formula & theory & remark & result \\
\hline
reaction Ti(N(CH3)2)Cp(NH)* → TiCp(NH)* + N(CH3)2* on N/Ti-terminated TiN(100) & rev-vdW-DF2 & - & Ti-N separation at the saddle point for the dissociating bond 3.09 Å; imaginary frequency of the transition state (magnitude, rigid slab) 139 cm⁻¹; net Bader charge on the adsorbate in the activated complex -0.52 e; ZPVE correction to the forward barrier height -0.06 eV \\
the reaction Ti(CH3NCH2)(N(CH3)2)3* → Ti(N(CH3)2)3* + CH3NCH2* on Si-terminated C54-TiSi2(111) & rev-vdW-DF2 & the surface itself rearranges & Ti-N separation at the saddle point for the dissociating bond 2.50 Å; imaginary frequency of the transition state (magnitude, rigid slab) 95 cm⁻¹; net Bader charge on the adsorbate in the activated complex -1.11 e; ZPVE correction to the forward barrier height -0.04 eV \\
decomposition of Ti(N(CH$_{3}$)$_{2}$)3* to Ti(N(CH$_{3}$)$_{2}$)2* and N(CH$_{3}$)$_{2}$* on the aluminum-terminated (110) surface of Al$_{3}$Ti & rev-vdW-DF2 & the program warned about an electronic state & Ti-N separation at the saddle point for the dissociating bond 2.90 Å; imaginary frequency of the transition state (magnitude, rigid slab) 71 cm⁻¹; net Bader charge on the adsorbate in the activated complex -1.23 e; ZPVE correction to the forward barrier height -0.05 eV \\
reaction Ti(N(CH$_{3}$)$_{2}$)* → Ti* + N(CH$_{3}$)$_{2}$* on Si/Ti-terminated Ti$_{5}$Si$_{3}$(0001) & rev-vdW-DF2 & the program warned about an electronic state & Ti-N separation at the saddle point for the dissociating bond 3.44 Å; imaginary frequency of the transition state (magnitude, rigid slab) 44 cm⁻¹; net Bader charge on the adsorbate in the activated complex 0.33 e; ZPVE correction to the forward barrier height 0.02 eV \\
the reaction Ti(N(CH3)2)2* → Ti(N(CH3)2)* + N(CH3)2* on Si-terminated TiSi(210) (axes b < c < a) & rev-vdW-DF2 & the saddle has no imaginary mode on a rigid slab & Ti-N separation at the saddle point for the dissociating bond 3.36 Å; net Bader charge on the adsorbate in the activated complex -0.08 e; ZPVE correction to the forward barrier height -0.02 eV \\